DFT results

Calculations on the reaction SiH3CH3(g) + H* → SiH2CH3* + H2(g) (exchange with a surface group; the molecule's Si atom gives one of its own H atoms to the leaving group, and takes the surface's) at a surface Si atom on H-terminated Si(110) (1.25 nm² cell) with r2SCAN+rVV10 yield a length of the new Si-Si bond in the product of 2.36 Å and a newly formed Si–H bond distance in the final state of 1.49 Å.